Simulation summary

At the DFT-r2SCAN level, a neutral vacant Ni site (site 3 of 5) in orthorhombic Co3Ni5 in Pmm2, orthorhombic (32-atom host supercell) shows a mean outward NN displacement Δr around the defect of -0.027 Å and a maximum displacement of a host atom from its unrelaxed position of 0.056 Å.
According to DFT-r2SCAN, a neutral vacant In site (4-fold site) in tetragonal Ba2Ga4In3Zn in P-4m2, tetragonal (30-atom host supercell) has a mean outward NN displacement Δr around the defect of -0.102 Å and a maximum displacement of a host atom from its unrelaxed position of 0.171 Å.
At the DFT-r2SCAN level, a neutral vacant Al site (next to 3 Co and 3 Cu) in trigonal Al2CoCu3Hf2 in P3m1, trigonal (32-atom host supercell) shows a mean outward NN displacement Δr around the defect of -0.022 Å and a maximum displacement of a host atom from its unrelaxed position of 0.082 Å.
At the DFT-r2SCAN level, a neutral vacant Mg site in orthorhombic Br3InMg in Pnma, orthorhombic (40-atom host supercell) shows a mean outward NN displacement Δr around the defect of 0.206 Å and a maximum displacement of a host atom from its unrelaxed position of 1.352 Å.
According to DFT-r2SCAN, a neutral vacant As site in orthorhombic AlAsInSb in Pmn21, orthorhombic (32-atom host supercell) has a mean outward NN displacement Δr around the defect of -0.206 Å and a maximum displacement of a host atom from its unrelaxed position of 0.622 Å.
At the DFT-r2SCAN level, a neutral vacant O site (site 3 of 3) in monoclinic Hf3O8V in C2/m, monoclinic (36-atom host supercell) shows a mean outward NN displacement Δr around the defect of 0.260 Å and a maximum displacement of a host atom from its unrelaxed position of 0.360 Å.
At the DFT-r2SCAN level, a neutral vacant S site (site 1 of 2) in monoclinic AsS2SeSn4 in P2/m, monoclinic (32-atom host supercell) shows a mean outward NN displacement Δr around the defect of -0.064 Å and a maximum displacement of a host atom from its unrelaxed position of 0.340 Å.
At the DFT-r2SCAN level, a neutral S-on-P antisite in trigonal PS2Y3 in P-3m1, trigonal (24-atom host supercell) shows a mean outward NN displacement Δr around the defect of 0.038 Å and a maximum displacement of a host atom from its unrelaxed position of 0.039 Å.